Simulation summary

Within r2SCAN+rVV10, BiTe2 (P1, #1) (spin-restricted) is found to have a formation energy from the elements of -0.14 eV/atom. Within r2SCAN, barium digermanide (BaGe2) (P4332, #212) is found to have a formation energy from the elements of -0.58 eV/atom. Ti3AlP4 (Pm, #6) was studied in r2SCAN+rVV10, where its formation energy from the elements equals -1.11 eV/atom. Within r2SCAN, GeNbO4 (Cc) is found to have a formation energy from the elements of -2.31 eV/atom. Within r2SCAN+rVV10, Ba2SnSiAs4 (I-42m, #121) is found to have a formation energy from the elements of -0.76 eV/atom. Cu3ZrO5 (P-1, #2) was studied in r2SCAN, where its formation energy from the elements equals -1.72 eV/atom. NiPd11Tl4H3 (P4mm, #99) was studied in r2SCAN, where its formation energy from the elements equals -0.23 eV/atom. Within r2SCAN+rVV10, YSbSe4 (Cm) is found to have a formation energy from the elements of -1.03 eV/atom. ScTi3O6 (C2/c, #15) was studied in r2SCAN+U, where its formation energy from the elements equals -3.30 eV/atom. Within SCAN, antifluorite Na2Se (Fm-3m) is found to have a formation energy from the elements of -1.25 eV/atom. Experiment gives it a formation enthalpy of -341.4 kJ/mol (298 K). Within r2SCAN+rVV10, Hf2PNS (P21/m) is found to have a formation energy from the elements of -1.62 eV/atom. Within r2SCAN+U, NiBF6 (P-1, #2) is found to have a formation energy from the elements of -2.42 eV/atom.